Computed values

We ran rev-vdW-DF2 on a bilayer of H-WSTe (S-W-Te from the bottom) on H-WSTe (Te-W-S from the bottom) in AbA BaB stacking (anion positions in capital letters, lowest atomic plane first) (remark: not checked against measurements) and found that its valence band edge E<sub>v</sub> relative to the vacuum above the top surface is -3.870 eV and its CBM energy referenced to the top-surface vacuum level is -3.348 eV.
We ran optB86b-vdW on a heterobilayer of PtSSe over PtS<sub>2</sub>, stacked AbC BaC, with atomic planes S, Pt, Se from the bottom up in the upper layer (stacking listed bottom to top, anions in uppercase, layers strained to a common in-plane lattice constant) (remark: not checked against measurements) and found that its valence band edge E<sub>v</sub> relative to the vacuum above the top surface is -5.232 eV and its CBM energy referenced to the top-surface vacuum level is -4.397 eV.
When a bilayer of GaSe-type GaInS2 (S-Ga-In-S from the bottom) on GaSe-type GaInS2 (S-In-Ga-S from the bottom) in AbbA CbbC stacking (anion positions in capital letters, lowest atomic plane first) is calculated with r²SCAN+rVV10 (remark: not checked against measurements), the energy of the top of the valence band measured from the vacuum level on the upper side, at 0.14 of the distance from Γ to K is -6.527 eV, the layer 1 contribution to the VBM (layers counted from the bottom) is 50 %, the layer 2 contribution to the VBM (layers counted from the bottom) is 50 %, the CBM energy at the Γ point referenced to the top-surface vacuum level is -4.552 eV, the projected weight of the lowest-energy conduction band state on layer 1 from the bottom is 50 % and the projected weight of the lowest-energy conduction band state on layer 2 from the bottom is 50 %.
When a bilayer of MoSSe (Se-Mo-S from the bottom) on MoSSe (S-Mo-Se from the bottom) in AbA BcB stacking (under a vertical pressure of 1 GPa, sites lettered from the bottom, anions in capitals) is calculated with DFT (LDA) (remark: not checked against measurements), the valence band edge E<sub>v</sub> relative to the vacuum above the top surface is -6.018 eV and the CBM energy referenced to the top-surface vacuum level is -4.817 eV.
When 6-layer WS<sub>2</sub> in AbA BcB CaC BcB CaC AbA stacking (anion positions in capital letters, lowest atomic plane first) is calculated with HSE06 on r²SCAN+rVV10 geometries (remark: not checked against measurements), the VBM at Γ relative to the vacuum level above is -5.575 eV, the layer 1 contribution to the VBM (layers counted from the bottom) is 2 %, the layer 2 contribution to the VBM (layers counted from the bottom) is 12 %, the layer 3 contribution to the VBM (layers counted from the bottom) is 28 %, the layer 4 contribution to the VBM (layers counted from the bottom) is 30 % and the layer 5 contribution to the VBM (layers counted from the bottom) is 22 %.
We ran optB86b-vdW on polar monolayer CuInP<sub>2</sub>S<sub>6</sub> carrying a H-WTe<sub>2</sub> monolayer on top (√3×√3 on 1×1 cells, rotated by 30°, the polar layer strained to fit, the polar layer's dipole towards H-WTe2, which lies on its side with the Cu) (remark: not checked against measurements) and found that its valence band edge E<sub>v</sub> relative to the vacuum above the top surface is -4.867 eV and its CBM energy referenced to the top-surface vacuum level is -4.091 eV.
We ran rev-vdW-DF2 with spin-orbit coupling on two GaSe-type Ga<sub>2</sub>SSe layers, S-Ga-Ga-Se (from the bottom) on Se-Ga-Ga-S (from the bottom), AbbA CbbC stacked (anion positions in capital letters, lowest atomic plane first) (remark: not checked against measurements) and found that its energy of the top of the valence band measured from the vacuum level on the upper side, at 0.14 of the distance from Γ to K is -5.737 eV, its layer 1 contribution to the VBM (layers counted from the bottom) is 50 %, its layer 2 contribution to the VBM (layers counted from the bottom) is 50 %, its CBM energy at the Γ point referenced to the top-surface vacuum level is -4.121 eV, its projected weight of the lowest-energy conduction band state on layer 1 from the bottom is 50 % and its projected weight of the lowest-energy conduction band state on layer 2 from the bottom is 50 %.
When monolayer H-MoTe2 on a polar monolayer of CuGaP2Se6 (√3×√3 on 1×1 cells, rotated by 30°, the polar layer strained to fit, the polar layer's dipole towards H-MoTe2, which lies on its side with the Cu) is calculated with rev-vdW-DF2 (remark: not checked against measurements; the polarity is only the starting one, as the polar layer doesn't keep both), the valence band edge E<sub>v</sub> relative to the vacuum above the top surface is -5.045 eV and the CBM energy referenced to the top-surface vacuum level is -4.406 eV.